| Formula | Space group | System | Method | Remark | Result |
|---|---|---|---|---|---|
| cubic silicon (Si) | Fd$\bar{3}$m | sheared along [1$\bar{1}$0] on (110), cell otherwise free to relax | r2SCAN | - | true shear stress (at 21% shear strain) 8.99 GPa; true shear stress (at 24.5% shear strain) 9.65 GPa; true shear stress (at 28% shear strain) 10.1 GPa; true shear stress (at 31.5% shear strain) 10.4 GPa; true shear stress (at 35% shear strain) 10.5 GPa; true shear stress (at 38.5% shear strain) 10.5 GPa |
| pristine Co(0001) | - | ordered monolayer of the sulfonic acid C8H18O3S (R-SO3H → RSO3* + ½ H2, R = octyl), areal density 3.81 nm⁻², 1-molecule supercell | rev-vdW-DF2 | not checked against measurements; uncertain by about 0.2 μB | change in the ferromagnetic slab's spin moment on coating 0.1 μB per molecule |
| cubic ruthenium monosilicide (RuSi) | Pm$\bar{3}$m | unsupported Ø 0.56 nm nanowire with [111] axial orientation, made, modeled as a periodic Ru$_{5}$Si$_{5}$ cell of 10 atoms | r2SCAN | magnetic here, unlike the bulk, perhaps spuriously | density of states at the Fermi level 0.316 states/(eV atom) |
| amorphous MoO3 with 4.1 OH per nm² (a model of molybdenum's native oxide) | - | reaction OH* + BuSH → SBu* + H2O (BuSH = butanethiol), 1.46 nm² cell, gas at 10 Pa | transition-state theory on r2SCAN+rVV10 | this method missed its lab check on sticking probabilities; one patch of a glass that a learned potential made; with estimated vibrations | log10 of the prefactor of the reaction from the adsorbed state in s⁻¹ (250 °C) 12.4; log10 of the rate constant of the reaction from the adsorbed state in s⁻¹ (250 °C) 3.4 |
| sphalerite-type Al$_{0.67}$Sc$_{0.33}$N with Lu occupying 12.5% of the cation sublattice | - | fully relaxed, single Al$_{26}$Sc$_{16}$Lu$_{6}$N$_{48}$ SQS | r2SCAN+rVV10 | not checked against measurements | lattice constant a 4.620 Å |
| the gas-phase reaction Zr(OMe)4 → ZrH(OMe)3 + HCHO | - | - | PBE0-D3(BJ) | - | magnitude of the transition state's imaginary frequency 227 cm-1; C-H distance in the transition state (breaking bond) 2.493 Å; Zr-O distance in the transition state (breaking bond) 2.558 Å; Zr-H distance in the transition state (forming bond) 1.910 Å |
| monoclinic hafnium oxide | P2$_{1}$/c | nearest-neighbor $\mathrm{H_{i}}$–$\mathrm{N_{i}}$ pair, charge -1, spin 1/2, about C1 symmetry, nucleus: Hf with 7 O at 2.12 to 2.30 Å, 1 N at 2.21 Å and 1 H at 2.45 Å, 2.21 Å from the atom with the most spin | r2SCAN on HSE06 geometries | this charge is never the stable one | net spin on the atom (in its Voronoi cell) -0.010 electrons |
| cubic boron arsenide | - | $\mathrm{H_{As}}$, spin-1/2 defect with net charge -1, H in an off-center position | r2SCAN | - | on-site force constant of H (softest direction) 2.5 eV/Å²; on-site force constant of H (intermediate direction) 2.8 eV/Å²; on-site force constant of H (stiffest direction) 22.6 eV/Å² |
| gas-phase electron-impact dissociative ionization Sc(SH)$_{3}$ + e⁻ → SH⁺ + Sc(SH)$_{2}$ + 2e⁻ | - | - | CCSD(T)//ωB97X-D3(BJ) | not checked against measurements | thermochemical threshold energy at 0 K 14.41 eV |
| gas-phase reaction Zr(NEt2)4 + H2S → Zr(NEt2)3(SH) + HNEt2 | - | - | ωB97M-V//PBE0-D3(BJ) | not checked against measurements | reaction enthalpy at 298 K -55.2 kJ/mol; Gibbs energy of reaction at 298 K and 1 bar -64 kJ/mol; Gibbs energy of reaction at 500 K and 1 bar -72 kJ/mol; Gibbs energy of reaction at 700 K and 1 bar -81 kJ/mol |
| fully oxygen-covered TiN(111), with the O adatoms extending the N sublattice and a third of them carrying H | - | surface Ti atom (bonded to 3 O, and to 3 O of the adsorbate; 0.9 Å above the adsorbate-free surface's top heavy atom) beside intact adsorbed O3, adsorption density 1.08 nm⁻² | PBEsol ΔSCF on r2SCAN+rVV10 geometries | its lab check passed, but had no case like this; an idealized termination; at best metastable, as a reacted form is lower; a bond of the surface opens | core-level Ti 2p3/2 binding-energy shift (relative to the substrate's own line) 1.24 eV |
| monoclinic P21/c HfO$_{2}$ with 3.12% cation-site Ba doping and 1.56% of O sites vacant for charge compensation | - | in-plane lattice fixed to the polar phase's (001) plane at 0% biaxial strain, most stable orientation of this phase, one Hf$_{31}$BaO$_{63}$ special quasirandom structure | r2SCAN+rVV10 | not checked against measurements | energy relative to the polar Pca21 film -24.3 meV per formula unit |
| tetragonal SrZn$_{2}$Ge$_{2}$ | I4/mmm | after r2SCAN structural relaxation | HSE06 + Boltzmann transport with a constant relaxation time | the same calculation in r2SCAN missed its lab check on Hall coefficients for a constant mean free path | ordinary weak-field Hall coefficient at 295 K (negative if electron-like) (field along a) 9.27 ×10⁻¹⁰ m³/C; ordinary weak-field Hall coefficient at 295 K (negative if electron-like) (field along c) 2.77 ×10⁻¹⁰ m³/C; ordinary weak-field Hall coefficient at 295 K (negative if electron-like) (averaged over directions) 7.10 ×10⁻¹⁰ m³/C |
| dissociative electron ionisation of an isolated AlCl(OSiH₃) molecule giving neutral Al(OSiH₃), Cl⁺ and 2 outgoing electrons | - | - | CCSD(T)//ωB97X-D3(BJ) | not checked against measurements | thermochemical threshold energy at 0 K 15.82 eV |
| t-phase HfO$_{2}$ (P42/nmc) doped with 6.25% Gd (cation-site basis) and 3.12% F (anion-site basis) | - | fully relaxed, single Hf$_{30}$Gd$_{2}$O$_{62}$F$_{2}$ SQS | r2SCAN+rVV10 | the tetragonal cell is distorted, and is tetragonal only on average | effective coordination number of F 2.7; mean bond length of F 2.192 Å |
| cubic platinum dialuminide (PtAl$_{2}$) | Fm$\bar{3}$m | cleavage fracture on (110) planes, fluorite structure, cleaved between atomic layers 2.09 Å apart, both surfaces terminated by Pt and Al | r2SCAN | - | rigid separation energy (at a rigid opening of 1.4 Å) 2.250 J/m²; rigid separation energy (at a rigid opening of 1.9 Å) 2.697 J/m²; rigid separation energy (at a rigid opening of 2.6 Å) 2.953 J/m²; rigid separation energy (at a rigid opening of 3.6 Å) 3.055 J/m²; rigid separation energy (rigidly separated, far apart) 3.087 J/m² |
| (0001) slab in vacuum with 4 cation layers cleaved from bulk wurtzite ZnO (space group P6_3mc) | - | 2 each of F⁻ and H⁺ adsorbed on the positive and negative surfaces, respectively, per 2×2 cell of 36 Å² | one-shot HSE06 on r2SCAN+rVV10 orbitals and geometries | not checked against measurements; rough, as the bare film leaves this phase | energy change from the bare film (per pair of charges put on the faces, taking up HF, negative if favorable) -2.019 eV |
| monoclinic ordered Hf$_{0.5}$Zr$_{0.5}$O$_{2}$ | Pc | nearest-neighbor $\mathrm{Al_{Zr}}$–$\mathrm{H_{i}}$ pair, polar orthorhombic phase, Hf and Zr in alternate (001) planes, charge -2, atom: Al with 6 O at 1.91 to 2.07 Å, part of the defect | HSE06 ΔSCF on r2SCAN geometries | such values missed their lab check, which had only other elements | core-level Al 2p binding-energy shift (relative to Al on Hf's site at charge -1) -0.10 eV |
| second transition state in the aqueous cleavage of the Si-O bond of Si(OH)3-OSi(OH)3 (a cluster model of SiO2) by acid hydrolysis with H3O⁺ | - | 4 further explicit waters, etchant at 1 mol/L, associative path; at this point: H transfer | ωB97M-V/SMD//B3LYP-D4 | - | Si-O Wiberg bond order (bond to the leaving group) 0.44; intrinsic atomic orbital charge on the central Si 1.89 e; intrinsic atomic orbital charge on the leaving O -0.90 e |
| pristine Mo(110) | - | C atom (bonded to H, 2 C and Mo, and to 2 Mo of the surface) of intact adsorbed Mo(C6H6)2, adsorption density 0.89 nm⁻² | RPBE ΔSCF on r2SCAN+rVV10 geometries | its lab check passed, but had no case like this; partly dissociated, with a bond stretched by over 18%; at best metastable, as a reacted form is lower | core-level C 1s binding energy (from the Fermi level, calibrated to one measured line) 284.93 eV |
| gaseous BF(OH)⁺ | - | singlet, cation of: fluoro(hydroxo)boron | ωB97X-D3(BJ) | - | Hirshfeld charge on the B atom 0.76 e; Hirshfeld charge on the F atom 0.03 e; Hirshfeld charge on the hydroxo ligand 0.21 e |
| bare Cu(111) | - | Br atom (in Br2Ge; bonded to Ge, and to 3 Cu of the surface; one of 2 alike) of reacted GeBr4 (split into Br2Ge (on Cu) and 2 × Br (on Cu)), coverage 1.14 per nm² | r2SCAN ΔSCF on r2SCAN+rVV10 geometries | its lab check passed, but had no case like this; other products may be lower | core-level Br 3d5/2 binding energy (from the Fermi level, calibrated to one measured line) 68.89 eV |
| gas-phase reaction Si(CH3)3(OC(CF3)(CHC(CF3)(O))) → Si(CH2)(CH3)(OC(CF3)(CHC(CF3)(O))) + CH4 | - | - | r2SCAN-D4//PBE0-D3(BJ) | not checked against measurements | reaction enthalpy at 298 K 99.3 kJ/mol |
| 180° domain wall on (010) in polar orthorhombic (Pca21) ZrO$_{2}$ | - | -1.5% a-axis and 0% b-axis strain transverse to the polar axis, tetragonal pattern maintained, polar layers in registry | LDA on r2SCAN+rVV10 geometries | not checked against measurements | wall energy 256.9 mJ/m²; barrier for the whole wall to move one step (with oxygen staying in its cation tetrahedron) 20.6 mJ/m² |